Calculations on Na4IrO4 in I4/m, no. 87 with LAK yield a density of states within about 0.2 eV of the Fermi level of 0.578 states/eV per atom, a spin polarisation near the Fermi level of -0.12 % and a largest spin moment on one atom of 0.850 μB.
With DFT (PBE), we obtain for a nanosheet of NbWS2Se2 (-0.8% equibiaxial in-plane strain) a density of states within about 0.2 eV of the Fermi level of 0.540 states/eV per atom, an energy relative to the unstrained cell of 2.160 meV/atom and a mean in-plane stress, positive in tension of -1.156 N/m.
With DFT (r2SCAN), we obtain for HfSi in Cmmm (on the lattice of TiSi) a density of states within about 0.2 eV of the Fermi level of 0.293 states/eV per atom.
With rev-vdW-DF2, we obtain for GeSi2C3 in P3m1, no. 156 a density of states within about 0.2 eV of the Fermi level of 0.241 states/eV per atom.
Calculations on CuZn3Sn2 in Pmm2 with DFT (PBE) yield a density of states within about 0.2 eV of the Fermi level of 0.319 states/eV per atom.
With DFT (PBE), we obtain for ordered Ta0.5Nb0.5P in P-6m2, no. 187 (remark: doubtful) a density of states within about 0.2 eV of the Fermi level of 0.670 states/eV per atom.
With DFT (PBE), we obtain for ordered NiSi0.25Ge0.75 in Pm, no. 6 (+2% (001) biaxial strain, out-of-plane dimension fixed) a density of states within about 0.2 eV of the Fermi level of 0.305 states/eV per atom and a mean in-plane stress, positive in tension of 6.077 GPa.
Calculations on SbRuFe2O6 in R3, no. 146 with DFT (PBE) yield a density of states within about 0.2 eV of the Fermi level of 0.542 states/eV per atom, a spin polarisation near the Fermi level of -58.28 % and a largest spin moment on one atom of 3.433 μB.